We ran HSE06 (partly with r2SCAN force constants) + T-matrix and Boltzmann transport on a Nb_Si center in 4H-SiC (1×10²⁰ cm⁻³ defects of charge +1 on quasi-cubic Si sites of the 4H lattice, mean over crystal directions, ignoring scattering by free carriers) (remark: the same calculation in r2SCAN missed its lab check on dopants that give free carriers; the defect's scattering is probably a little low; from a small supercell, whose images affect the defect strongly) and found that its lattice thermal conductivity κ_L at 300 K including only the force-constant perturbation of the defect is 281 W/(m K).
We ran PBEsol (partly with r2SCAN force constants) + T-matrix and Boltzmann transport on a Mo_Ga center in hexagonal GaN (q = +1, S = 2/2, without phonon–carrier scattering, orientational average) (remark: the same calculation in r2SCAN missed its lab check on dopants that give free carriers; the defect's scattering is probably a little low; leaves out scattering by the defect's spin or reorientation; from a small supercell, whose images affect the defect strongly) and found that its κ_lat(300 K) at a defect concentration of 1×10¹⁷ cm⁻³ is 224 W/(m K), its phononic thermal conductivity at 300 K with 1 × 10¹⁸ defects per cubic centimeter is 222 W/(m K), its lattice thermal conductivity (LTC) with 1 × 10^19 defects/cm^3 at T = 300 K is 202 W/(m K), its 300 K lattice thermal conductivity at a defect density of 1E20 cm-3 is 130 W/(m K) and its κ_L at 300 K with 1 × 10²¹ defects/cm³ is 52.2 W/(m K).
When a Hf_Ge center in diamond-cubic Ge (neutral, Hf relaxed off-center, resembling a vacancy-interstitial pair) is calculated with HSE06 (partly with r2SCAN force constants) + T-matrix and Boltzmann transport (remark: the same calculation in r2SCAN missed its lab check; rough, as it's largely extrapolated to long waves; rough, as its electronic state depends on the k-points), the κ_L at 300 K with 1 × 10²¹ defects/cm³ is 5.14 W/(m K).
We ran r2SCAN + T-matrix and Boltzmann transport on a Ce_C center in diamond (C) (charge state +2, free-carrier scattering neglected) (remark: this method missed its lab check on dopants that give free carriers; rough, as it's largely extrapolated to long waves) and found that its κ_L at 300 K with 1 × 10²¹ defects/cm³ is 87.3 W/(m K).
When a substitutional vanadium impurity at the Hf site in monoclinic HfO2 [P2_1/c, monoclinic] (q = +1, defect density 1×10²⁰ cm⁻³, without phonon-carrier scattering, orientational average) is calculated with HSE06 (partly with r2SCAN force constants) + T-matrix and Boltzmann transport (remark: the same calculation in r2SCAN missed its lab check on dopants that give free carriers; the defect's scattering is probably a little low; the host's anharmonic force constants fit less well than usual), the lattice thermal conductivity κ_L at 300 K including only the force-constant perturbation of the defect is 9.19 W/(m K).
When a Sn_Al center in wurtzite AlN (q = +1, defect density 1×10²⁰ cm⁻³, without phonon-carrier scattering, orientational average) is calculated with r2SCAN + T-matrix and Boltzmann transport (remark: this method missed its lab check on dopants that give free carriers; the defect's scattering is probably a little low), the lattice thermal conductivity κ_L at 300 K for a boundary mean free path of 20 nm is 29.5 W/(m K), the lattice thermal conductivity κ_L at 300 K for a boundary mean free path of 100 nm is 60.5 W/(m K) and the lattice thermal conductivity κ_L at 300 K for a boundary mean free path of 1000 nm is 92.5 W/(m K).
We ran PBEsol (partly with r2SCAN force constants) + T-matrix and Boltzmann transport on a H_N center in c-BN (defect charge -2, off-center H resembling an interstitial next to a vacancy, scattering by free carriers excluded, 1e20 defects per cm³) (remark: the same calculation in r2SCAN missed its lab check on dopants that give free carriers; the defect's scattering is probably a little low; from a small supercell, whose images affect the defect strongly; rough, as a distortion around the defect is nearly unstable) and found that its lattice thermal conductivity κ_L at 300 K including only the force-constant perturbation of the defect is 325 W/(m K).
When an In_Si center in diamond cubic Si (-1 charge state, 1 × 10²⁰ defects per cm³, excluding phonon scattering by free carriers) is calculated with PBEsol (partly with r2SCAN force constants) + T-matrix and Boltzmann transport (remark: the same calculation in r2SCAN missed its lab check on dopants that give free carriers), the LTC at 300 K with the defect modelled solely by its mass difference ΔM is 66.3 W/(m K) and the lattice thermal conductivity κ_L at 300 K including only the force-constant perturbation of the defect is 101 W/(m K).
When a W_Ga center in ZnInGaO4 [R3m, rhombohedral] (ordered structure, charge state +3, phonon-carrier scattering neglected, directionally averaged) is calculated with PBEsol (partly with r2SCAN force constants) + T-matrix and Boltzmann transport (remark: the same calculation in r2SCAN missed its lab check on dopants that give free carriers; the defect's scattering is probably a little low; the real, disordered material conducts heat much less well), the κ_lat(300 K) at a defect concentration of 1×10¹⁷ cm⁻³ is 23.2 W/(m K), the phononic thermal conductivity at 300 K with 1 × 10¹⁸ defects per cubic centimeter is 23.1 W/(m K), the lattice thermal conductivity (LTC) with 1 × 10^19 defects/cm^3 at T = 300 K is 22.0 W/(m K), the 300 K lattice thermal conductivity at a defect density of 1E20 cm-3 is 16.7 W/(m K) and the κ_L at 300 K with 1 × 10²¹ defects/cm³ is 8.45 W/(m K).
When H on As's site in zinc-blende GaAs [F-43m] (charge -2, H relaxed off the site, like an interstitial beside a vacancy, no free-carrier scattering) is calculated with HSE06 (partly with r2SCAN force constants) + T-matrix and Boltzmann transport (remark: the same calculation in r2SCAN missed its lab check on dopants that give free carriers; the defect's scattering is probably a little low; may not be converged in the phonon mesh; rough, as it's largely extrapolated to long waves; from a small supercell, whose images affect the defect strongly; rough, as an atom is too loosely held to be harmonic), the κ_L at 300 K with 1 × 10²¹ defects/cm³ is 1.84 W/(m K).
When a P_Al center in α-Al2O3 [R-3c, rhombohedral] (off-site P, q = -2, direction-averaged, carrier scattering not included) is calculated with PBEsol (partly with r2SCAN force constants) + T-matrix and Boltzmann transport (remark: the same calculation in r2SCAN missed its lab check on dopants that give free carriers; the defect's scattering is probably a little low), the κ_lat(300 K) at a defect concentration of 1×10¹⁷ cm⁻³ is 36.4 W/(m K), the phononic thermal conductivity at 300 K with 1 × 10¹⁸ defects per cubic centimeter is 36.2 W/(m K), the lattice thermal conductivity (LTC) with 1 × 10^19 defects/cm^3 at T = 300 K is 34.5 W/(m K), the 300 K lattice thermal conductivity at a defect density of 1E20 cm-3 is 25.5 W/(m K) and the κ_L at 300 K with 1 × 10²¹ defects/cm³ is 12.2 W/(m K).
When a Co_In center in ZB InP (charge state -1, 3 unpaired electrons, free-carrier scattering neglected, defect concentration 1 × 10²⁰ cm⁻³) is calculated with HSE06 (partly with r2SCAN force constants) + T-matrix and Boltzmann transport (remark: the same calculation in r2SCAN missed its lab check on dopants that give free carriers; leaves out scattering by the defect's spin or reorientation), the LTC at 300 K with the defect modelled solely by its mass difference ΔM is 47.2 W/(m K).
We ran PBEsol (partly with r2SCAN force constants) + T-matrix and Boltzmann transport on In on Be's site in wurtzite BeO [P63mc] (charge -1, no free-carrier scattering, 1e20 defects/cm³, averaged over directions) (remark: the same calculation in r2SCAN missed its lab check on dopants that give free carriers; the defect's scattering is probably a little low; from a small supercell, whose images affect the defect strongly) and found that its lattice thermal conductivity κ_L at 300 K including only the force-constant perturbation of the defect is 139 W/(m K).
We ran PBEsol (partly with r2SCAN force constants) + T-matrix and Boltzmann transport on a Si_i center in zinc-blende AlP [F-43m, cubic] (+2 charge state, 1 × 10²⁰ defects per cm³, excluding phonon scattering by free carriers) (remark: the same calculation in r2SCAN missed its lab check on dopants that give free carriers; the defect's scattering is probably a little low) and found that its lattice thermal conductivity κ_L at 300 K for a boundary mean free path of 20 nm is 8.53 W/(m K), its lattice thermal conductivity κ_L at 300 K for a boundary mean free path of 100 nm is 15.2 W/(m K) and its lattice thermal conductivity κ_L at 300 K for a boundary mean free path of 1000 nm is 23.2 W/(m K).
When an In_Zn center in wurtzite ZnO [P6_3mc, hexagonal] (q = +1, without phonon-carrier scattering, orientational average) is calculated with HSE06 (partly with r2SCAN force constants) + T-matrix and Boltzmann transport (remark: the same calculation in r2SCAN missed its lab check on dopants that give free carriers; the defect's scattering is probably a little low), the κ_lat(300 K) at a defect concentration of 1×10¹⁷ cm⁻³ is 54.1 W/(m K), the phononic thermal conductivity at 300 K with 1 × 10¹⁸ defects per cubic centimeter is 53.9 W/(m K), the lattice thermal conductivity (LTC) with 1 × 10^19 defects/cm^3 at T = 300 K is 52.1 W/(m K), the 300 K lattice thermal conductivity at a defect density of 1E20 cm-3 is 42.0 W/(m K) and the κ_L at 300 K with 1 × 10²¹ defects/cm³ is 21.8 W/(m K).
When a P_Mg center in MgO [Fm-3m, cubic] (+1 charge state, 1 × 10²⁰ defects per cm³, excluding phonon scattering by free carriers) is calculated with HSE06 (partly with r2SCAN force constants) + T-matrix and Boltzmann transport (remark: the same calculation in r2SCAN missed its lab check on dopants that give free carriers; the defect's scattering is probably a little low), the lattice thermal conductivity κ_L at 300 K for a boundary mean free path of 20 nm is 15.6 W/(m K), the lattice thermal conductivity κ_L at 300 K for a boundary mean free path of 100 nm is 23.6 W/(m K) and the lattice thermal conductivity κ_L at 300 K for a boundary mean free path of 1000 nm is 31.9 W/(m K).